DFT results

compound; case; method; remark; result
amorphous InGaZnO4 (a-InGaZnO4); "Ga atom (bonded to 4 O; 3.10 Å from the defect) at an O vacancy holding two H (charge 0; as two H on metals; the missing O was bonded to 2 Ga and 1 Zn; nearest metals Ga at 1.9 Å, Zn at 2.1 Å, Ga at 2.5 Å, Ga at 3.1 Å and Zn at 3.4 Å)"; LAK on r2SCAN geometries; "such values missed their lab check; a learned potential made the glass; the sign means little, as η is near 1"; NQCC C_Q for Ga-71 -17.0 MHz
amorphous Ga2O3 (a-Ga2O3); Ga atom (bonded to 4 O at 1.81 to 1.86 Å) (the higher in coupling of 2 such), melt-quench model no. 4, without defects; r²SCAN; "such values missed their lab check; a learned potential made the glass"; "NQCC C_Q for Ga-71 9.7 MHz; asymmetry parameter η of the electric field gradient tensor 0.70"